First-principles data

We ran MS0 on a MgLaZn₂In(1 0 0) slab [I4̄m2] (6.6 Å thick) (remark: doubtful) and found that its density of electronic states g(E) within roughly 0.2 eV on either side of the Fermi level is 0.793 states/eV per atom. We ran BEEF-vdW on Bi(Sn) (5-fold site) in ZrSnS₂Se₂ [Cm] (on 1 of 4 sublattice sites) (remark: doubtful: it includes the strain energy of another functional's geometry) and found that its energy of substitution is 0.53 eV. We ran TM on Sn(Sb) in Nb₂CSb [R3̄m] (on 1 of 13 sublattice sites) (remark: doubtful: it includes the strain energy of another functional's geometry) and found that its energy of substitution is -0.17 eV. When Sc₄In₃AlN₈ [Pm] is calculated with r²SCAN, the a is 5.524 angstrom, the unit-cell edge length b is 3.195 angstrom and the c lattice constant is 10.56 angstrom.